DFT results

Formula & Symmetry & System & Functional & Density of states N(E) averaged over approximately E_F ± 0.4 eV [states/eV per atom] \\
\hline
Ca5SbP2 & Fmmm & Se substituting for P, 1 in 8 & r2SCAN meta-GGA & 0.272 \\
Zr4GaPN2 & P-6m2 & - & HSEsol & 0.235 \\